DFT results

When an O atom (bonded to 2 In, 1 Ga and 1 Zn; 3.30 Å from the defect) at an O vacancy holding one H (charge -1; as H on metal; the missing O was bonded to 1 Ga and 3 Zn; nearest metals Zn at 1.8 Å, Zn at 1.9 Å, Zn at 2.0 Å, Ga at 3.0 Å and In at 3.3 Å) in amorphous InGaZnO4 is calculated with r2SCAN meta-GGA (remark: such values missed their lab check; a learned potential made the glass; it may ionize in a larger cell; metals trap two of the electrons, and in HSE06 such forms are almost never as stable as charge +1), the nuclear quadrupole coupling constant C_Q of ¹⁷O is 1.56 MHz and the electric field gradient asymmetry parameter is 0.71.